In2Si (Fm-3m, no. 225) by SCAN → avg. Fermi velocity vF 9.046 10⁵ m/s
Cu3Pt (Pm-3m, no. 221), +2% biaxial strain in the (110) plane, other dimensions held by GGA-PBEsol (remark: doubtful) → avg. Fermi velocity vF 5.032 10⁵ m/s
SnZnSr (P-6m2, no. 187) by HSE (remark: doubtful) → avg. Fermi velocity vF 4.465 10⁵ m/s
WC (tungsten monocarbide) (P6_3/mmc, no. 194) by r²SCAN (remark: doubtful) → avg. Fermi velocity vF 3.670 10⁵ m/s